Simulation summary

HISS gives an O-vacancy–2F complex near the interface of a HfO$_2$ overlayer on GaN(0001) (0.8 Å into the amorphous HfO2 from interface 1, the Ga face, (0001), of GaN against HfO2) (remark: one site in one model; includes a wider rearrangement of the stack; not checked against measurements) a binding energy of 2 F relative to free atoms (positive = bound), in charge state 0 before and after of 10.96 eV and a binding energy of 2 F atoms with respect to free atoms, positive for bound, Fermi level at the GaN conduction-band edge of 10.96 eV.